[GGA-PBEsol] RhPtSi in F-43m, neutral Si vacancy, 48-atom cell: DOS near EF (about ±0.4 eV) = 0.437 states/eV per atom
[r²SCAN] ZnTe, Nb at the Zn position, 1-in-16 replacement: total spin magnetic moment of the cell = 3 μB, largest single-site spin moment (m_max) = 1.981 μB
[HISS] monoclinic Ti3Hf2Ge4(010) in P21/c, 13.7 Å thick layer: DOS near EF (about ±0.2 eV) = 0.471 states/eV per atom
[r²SCAN] trigonal MgO in P3m1, Cl at the O position (site 4 of 6), 1-in-24 replacement: unit cell dimension a = 3.299 Å, c = 15.62 Å, average distance from the impurity site to the 4 nearest atoms = 2.382 Å, relative change in mean atomic volume = 3.511 %
[GGA-PBEsol] tetragonal Zn2SrGeSi(100) in I4mm, 6.5 Å thick layer: specific surface energy = 0.95 J/m²
[OFR2] tetragonal Zn2ZrMg in P4/mmm (remark: doubtful: it includes the strain energy of another functional's geometry): enthalpy of formation = -0.20 eV per atom
[HSE] delta-HfN, Pd at the Hf position, 1-in-16 replacement: DOS near EF (about ±0.4 eV) = 0.235 states/eV per atom
[r²SCAN+SOC] Sc6RuGa2 in P-62m, (10-10) surface, 19.8 Å film: electron work function = 3.32 eV
[DFT-LDA] monoclinic ReMoS4 in C2/m, 2D form, 1L: theoretical band gap Eg = 0.00 eV
[PET-OMat-S (machine-learned potential)] trigonal InNa3Cl6, Te at the Cl position, 1-in-24 replacement: substitutional energy = 3.19 eV
[GGA-PBEsol] Zr2O in P42/mnm, (001) surface, 6.5 Å film: specific surface energy = 1.97 J/m²
[r²SCAN+D3(BJ)-ATM] Mg3HgSe4 in Pmn21, Au substituting for Hg, 1 in 4: substitutional energy = 1.74 eV